Calculated properties

pristine ($\bar{1}$11) facet of m-ZrO$_2$, N atom (bonded to 2 N, and to Zr of the surface) of intact adsorbed benzotriazole, adsorbate coverage of 0.75 per nm²; PBEsol ΔSCF on r2SCAN+rVV10 geometries (remark: its lab check passed, but had no case like this; less sure, as electrons probably drifted into a level that the hole pulls down); core-level N 1s binding energy (from the vacuum level of the adsorbate-free surface, calibrated to one measured line): 406.87 eV
gas-phase protonolysis SiF(CH$_3$)$_2$(N(CH$_3$)$_2$) + HF → SiF$_2$(CH$_3$)(N(CH$_3$)$_2$) + CH$_4$; transition-state theory with Eckart tunneling on ωB97M-V//ωB97X-D3(BJ) (remark: this method missed its lab check on rates); log10 of the rate constant in cm³ molecule⁻¹ s⁻¹ (100 °C, high-pressure limit): -30.2; log10 of the rate constant in cm³ molecule⁻¹ s⁻¹ (200 °C, high-pressure limit): -26.8; log10 of the rate constant in cm³ molecule⁻¹ s⁻¹ (300 °C, high-pressure limit): -24.4; log10 of the rate constant in cm³ molecule⁻¹ s⁻¹ (400 °C, high-pressure limit): -22.8
single Sb atom adsorbed on 4H-SiC(0001) whose top-layer Si atoms each carry one H; r2SCAN+rVV10 (remark: this method missed its lab check on barriers; it may desorb before it hops; it has partly or wholly broken a bond of the surface); hopping diffusion barrier in the easiest direction: 1.684 eV
the transition state in the aqueous cleavage of the Si-Si bond of SiH2-SiH2 in the ring SiH2(SiH2)4 (a cluster model of amorphous silicon) by HF, 3 further explicit waters, etchant at 1 mol/L, direct path with no adduct; at this point: Si-F forms, Si-Si breaks and 4 H transfers; B3LYP-D4/C-PCM; Si-Si distance (bond to the leaving group): 3.311 Å; magnitude of the imaginary frequency: 53 cm-1; Si-F distance (forming bond): 1.679 Å; angle between the forming bond and the bond to the leaving group: 174 degrees
dimolybdenum carbide in Pbcn, F diffusing interstitially, along the [001] axis of maximum diffusivity; RPBE + harmonic transition-state theory on rescaled r2SCAN geometries and vibrations (remark: not checked against measurements); log10 of the diffusivity in m²/s (100 °C): -11.2; log10 of the diffusivity in m²/s (400 °C): -9.5; log10 of the diffusivity in m²/s (800 °C): -8.6; activation energy of diffusion (Arrhenius slope at 400 °C): 0.29 eV; log10 of the diffusion prefactor D0 in m²/s (400 °C): -7.3
cubic Sc2O3 in Ia-3, interstitial Ti; r²SCAN (remark: the spin is unsure; a lower state may be missing); unpaired electrons (charge +4): 0.0; unpaired electrons (charge +3): 1; unpaired electrons (charge +2): 2; unpaired electrons (charge 0): 0.0; unpaired electrons (charge -1): 1; unpaired electrons (charge -2): 0.0
hydroxylated monoclinic HfO$_2$($\bar{1}$11) surface bearing 2.3 terminal OH and 2.3 bridging OH per nm², reaction O-HfCl3* + O → O-HfOCl2* + Cl (ligand's substitution by a radical; following O-H* + HfCl4 → O-HfCl3* + HCl; the grafted Hf is bonded to two O and one OH of the surface), 1.31 nm² surface cell; r2SCAN+rVV10; calculated gap of the thin slab with its surface states (before the step): 4.47 eV; calculated gap of the thin slab with its surface states (after the step, with any gaseous product gone): 1.25 eV
rhombohedral lanthanum aluminate, Cu on the Al site, spin magnetic moments of 1 and 2 μB in charge states +1 and 0, respectively; HSE06; mass-weighted displacement ΔQ between the charge states (+1/0): 1.84 amu^½ Å; largest displacement of an atom between the charge states (+1/0): 0.10 Å
molybdenum monocarbide in P$\bar{6}$m2, vacancy-mediated Y diffusion, substitutional on the Mo site, paired with V_Mo; PBEsol on r2SCAN geometries (remark: not checked against measurements); solute-vacancy binding energy (positive if they attract): 1.35 eV
perovskite BaTiO3 with 1 W for Ti and 1 Ba vacancy in 8 formula units, lowest arrangement found, stress-free, space group R3m, pseudocubic axes a ≤ b ≤ c; PBEsol on r2SCAN+rVV10 geometries (remark: not checked against measurements); mean Born effective charge of Ba along a: 2.79 e; mean Born effective charge of Ba along b: 2.79 e; mean Born effective charge of Ba along c: 2.79 e; mean Born effective charge of Ti along a: 6.30 e; mean Born effective charge of Ti along b: 6.30 e; mean Born effective charge of Ti along c: 6.30 e
bilayer of GaSe-type GaInS2 (S-In-Ga-S from the bottom) on SnSe2 in AbC AccA stacking, stacking listed bottom to top, anions in uppercase, layers strained to a common in-plane lattice constant; rev-vdW-DF2 (remark: not checked against measurements); electrostatic potential step (vacuum above minus below): 270.2 mV; interlayer shear mode of rigid layers: 14.2 cm-1; interlayer breathing mode of rigid layers: 27.6 cm-1
one Hf atom on a free-standing octahedral (1T) HfS$_2$ monolayer missing one S atom from the upper face and a nearest S atom from the lower face; HSE06+rVV10 on r2SCAN+rVV10 geometries (remark: the same calculation in r2SCAN+rVV10 missed its lab check); energy relative to the free atom (at the transition state for passing through): -3.67 eV; energy relative to an adatom on the pristine sheet (at the transition state for passing through): 1.00 eV
(100) surface of rock salt (Fm-3m) GaN, Δμ$_{H2O}$ = -1.5 eV relative to a free H2O molecule at 0 K, lowest-energy termination found; r2SCAN+rVV10 (remark: not checked against measurements); water coverage: 5.6 H2O per nm²
non-crystalline Ta$_3$N$_5$, reaction Ta-N + H2S → Ta-SH + H-N of one molecule with one Ta-N bond, one representative scissile bond (2.09 Å), attacked Ta centre bound to 5 N, leaving-group N bound to 4 Ta at 97°, 99° and 148° to the scissile bond; PBE0-D3(BJ) on r2SCAN+rVV10 geometries (remark: the same calculation in r2SCAN+rVV10 missed its lab check on reaction energies; a learned potential made the glass; other bonds change too; the search is unsure in glasses with a metal; the attacked bond doesn't fully break); reaction energy (from the free gas and the empty glass, negative if favourable): 0.93 eV
bare Ir(111), band of the Mo-Cl stretch of Cl bonded to Ir and Mo (one mode per cell) at the reacting site after the step MoO2Cl2 → MoOCl2* + O*, 1.0 nm² cell; r2SCAN+rVV10 (remark: the product may have lower forms); mean length of the stretching bonds: 2.333 Å; Cartesian force constant between the bond's two atoms (along the bond): 9.7 eV/Å²; share of the named motion in the band: 71 %
metathesis reaction Nb(CH$_3$)$_3$Cl$_2$(g) + SiH$_3$N(CH$_3$)$_2$(g) → Nb(N(CH$_3$)$_2$)(CH$_3$)$_3$Cl(g) + SiH$_3$Cl(g); CCSD(T)//ωB97X-D3(BJ) (remark: not checked against measurements); reaction enthalpy at 298 K: 11.1 kJ/mol
amorphous Ga-Zn oxide (Ga:Zn = 1:1), O atom (bonded to 1 Ga and 2 Zn at 1.81 to 2.05 Å), defect-free, quenched sample 3; HSE06 on r2SCAN geometries (remark: such values missed their lab check; a learned potential made the glass); quadrupole coupling C_Q of ¹⁷O: 3.78 MHz
amorphous In-Ga-Zn oxide (In:Ga:Zn = 2:1:2), O atom (bonded to 2 In and 1 Zn; 3.22 Å from the defect) at an O vacancy (charge +2; the missing O was bonded to 1 In, 1 Ga and 2 Zn; nearest metals Ga at 2.1 Å, Zn at 2.4 Å, In at 2.6 Å, Zn at 2.8 Å and In at 3.1 Å); r²SCAN (remark: such values missed their lab check; a learned potential made the glass; includes a lasting rearrangement of the glass); quadrupole coupling C_Q of ¹⁷O: 3.98 MHz; field-gradient asymmetry η: 0.58
amorphous indium zinc oxide with an atomic In:Zn ratio of 1:3, Zn atom (bonded to 4 O; to 5 O without the defect; 3.28 Å from the defect) at interstitial H (charge -1; as a hydroxyl; nearest metals Zn at 2.4 Å, Zn at 2.7 Å, Zn at 2.7 Å, In at 2.8 Å and In at 2.9 Å); HSE06 on r2SCAN geometries (remark: such values missed their lab check; a learned potential made the glass; it may ionize in a larger cell; metals trap two of the electrons, and in HSE06 such forms are almost never as stable as charge +1; includes a lasting rearrangement of the glass); quadrupole coupling C_Q of ⁶⁷Zn: -21.8 MHz
SF$_6$ on the hydroxylated (111) surface of cubic bixbyite Y$_2$O$_3$, 3.1 bridging OH nm⁻², adsorbed as the whole molecule, 0.52 per square nanometre; rev-vdW-DF2//r2SCAN+rVV10 (remark: not checked against measurements; at best metastable, as a reacted form is lower in r2SCAN+rVV10); adsorption energy (negative if bound): -0.31 eV
V_As near the In$_{0.5}$Ga$_{0.5}$P/GaAs(001) interface, with the In$_{0.5}$Ga$_{0.5}$P pseudomorphic, distance from interface 1 into GaAs = 7.7 Å, 4 bonds to Ga; HISS (remark: one site in one model; the defect moves or rebonds away from this site; not converged with the cell's size; the same calculation in HSE06 missed its lab check); effective correlation energy U (charge -1): 0.31 eV; effective correlation energy U (charge -2): -0.44 eV
diffusion of the interstitial B along the Σ3 (112)[1-10] symmetric tilt grain boundary in L12 Al3Sc; RPBE (remark: not checked against measurements; a path might leave an antisite behind); migration barrier (along [11-1]): 1.77 eV; migration barrier in the easiest direction minus the bulk's: -0.34 eV; migration barrier in the easiest direction minus the bulk's, plus the segregation energy: -1.34 eV
theta-alumina, defect pair of Ga on the Al site and a missing O atom, global-minimum configuration found for each charge state; DD-r2SCAN (remark: not checked against measurements); transition level above valence band (0/-1): 7.65 eV; pressure coefficient of the transition level's height above the valence band (0/-1): 17 meV/GPa; pressure coefficient of the transition level's depth below the conduction band (0/-1): 29 meV/GPa
a-In–Ga–Zn–O with cation ratio In:Ga:Zn = 1:1:2, In atom (bonded to 6 O; 3.82 Å from the defect) at an O vacancy (charge +2; the missing O was bonded to 1 In and 2 Ga; nearest metals Ga at 1.8 Å, In at 2.4 Å, Ga at 2.7 Å, Ga at 3.2 Å and In at 3.6 Å); r²SCAN (remark: not checked against measurements; a learned potential made the glass; without the cell's charged background, about 0.2 eV higher per unit of positive charge; with the core hole its sign may differ); initial-state In 1s binding-energy shift (relative to its element's mean in the defect-free film): 0.12 eV; initial-state In 1s binding-energy shift (relative to the same atom without the defect): 0.30 eV
HfZrO4 in Pc, Sr on Hf's site next to Ta on Hf's site, polar orthorhombic phase, Hf and Zr in alternate (001) planes, charge -2, spin 1/2, about C1 symmetry; DD-PBE0 on HSE06 geometries; net spin on all the Hf atoms: 0.01 electrons; net spin on all the O atoms: 0.23 electrons; net spin on all the Sr atoms: 0.00 electrons; net spin on all the Ta atoms: 0.67 electrons; net spin on all the Zr atoms: 0.08 electrons
rhodium in Fm$\bar{3}$m, (111) cleavage through a layer of substitutional La on Rh sites, 1 La per 4 primitive in-plane unit cells (planar density 4.0 × 10¹⁴ cm⁻²), electrically neutral cell, fracture plane between layers initially 2.19 Å apart; r²SCAN (remark: r2SCAN probably overstates the clean faces' magnetism); rigid separation energy (at a rigid opening of 2.2 Å): 3.210 J/m²; rigid separation energy (rigidly separated, far apart): 3.553 J/m²
Ge-O bond breaking by H$_3$PO$_4$(aq) in GeO$_2$ modeled as a Ge(OH)$_3$-OGe(OH)$_3$ cluster, cluster-continuum, 1 added explicit waters, etchant at 1 M, addition–elimination via an adduct; r2SCAN-D4/SMD//B3LYP-D4 (remark: this method missed its lab check); Gibbs energy of the reactant complex relative to the separated reactants (25 °C): -16.8 kJ/mol; Gibbs energy of the first transition state relative to the separated reactants (Ge-O forms and H transfer, 25 °C): 4.7 kJ/mol; Gibbs energy of the first intermediate relative to the separated reactants (adduct, 25 °C): 3.0 kJ/mol; Gibbs energy of the second intermediate relative to the separated reactants (adduct, 25 °C): 2.3 kJ/mol; Gibbs energy of the third transition state relative to the separated reactants (2 H transfers, 25 °C): 19.8 kJ/mol; Gibbs energy of the third intermediate relative to the separated reactants (adduct, 25 °C): 16.1 kJ/mol
transition state in the aqueous oxidation of the Ge-H bond of GeH3-H by H2O2 with NH3, 3 further explicit waters, etchant at 1 mol/L, its parts already together, one-step oxidation; at this point: Ge-O forms, H-O forms, Ge-H breaks, O-O breaks and H transfer; ωB97M-V/SMD//B3LYP-D4 (remark: probably too high, as this functional overestimates saddles with a long O-O bond); Ge-H Wiberg bond order (bond to the leaving group): 0.59; intrinsic atomic orbital charge on the central Ge: 0.43 e; intrinsic atomic orbital charge on the leaving H: 0.07 e; Ge-O Wiberg bond order (forming bond): 0.19
a (110) superlattice of perovskite SrTiO3 and SrZrO3, 1 and 3 cation planes in turn, stress-free, space group P21, pseudocubic axes a ≤ b, single domain at 0 K and fixed strain; PBEsol (remark: not checked against measurements; the cell is polar, so this may be a frozen ferroelectric's response; omits the quantum motion that keeps real SrTiO3 non-polar); permittivity between fields of ±1 MV/cm (normal to the layers): 49.2; polarization induced by 1 MV/cm (normal to the layers): 4.27 μC/cm²; energy density stored at 1 MV/cm (normal to the layers): 2.14 J/cm³
a-In–Ga–Zn–O with cation ratio In:Ga:Zn = 5:1:6, O atom (neighbours Zn at 1.90 Å (which has 3 O), Zn at 2.00 Å (4 O), In at 2.05 Å (4 O); 2.77 Å from the defect) at an O vacancy with one H 2.7 Å away (charge 0; as H on metal; the missing O was bonded to 1 In and 3 Zn; the metals nearest to the vacant site are Zn at 1.9 Å, Zn at 2.0 Å, In at 2.2 Å, Zn at 2.2 Å and Zn at 3.1 Å); LAK on r2SCAN geometries (remark: not checked against measurements; a learned potential made the glass; it may ionize in a larger cell; this form is never the stable one in HSE06); isotropic ¹⁷O hyperfine coupling: -58.3 MHz; principal ¹⁷O hyperfine value (smallest in size): -53.8 MHz; principal ¹⁷O hyperfine value (middle in size): -54.5 MHz; principal ¹⁷O hyperfine value (largest in size): -66.7 MHz
uncovered (110) face of molybdenum, gain peak (mostly the antisymmetric C-H stretch of CH3 bonded to Pt) in the infrared difference spectrum (after less before, reacting groups only, field normal to the surface, 20 cm-1 line width) of the step Pt(MeCp)Me3 → Pt(MeCp)Me2* + Me*, 1.1 nm² supercell; r2SCAN+rVV10 (remark: such values missed their lab check in r2SCAN+rVV10; other bonds also changed, which the equation doesn't show; the product may have lower forms); harmonic wavenumber: 3108 cm-1
monoclinic gallium oxide, Rh on the Ga site, charge +2, spin 1, on the Ga site with 6 O at a mean 2.00 Å, about Cs symmetry, nucleus: Ga with 4 O at 1.81 to 1.91 Å, 3.41 Å from the atom with the most spin, mean of 2 alike; r2SCAN on HSE06 geometries; quadrupole coupling eQVzz/h of ⁶⁹Ga: 26.5 MHz; net spin on the atom (in its Voronoi cell): -0.001 electrons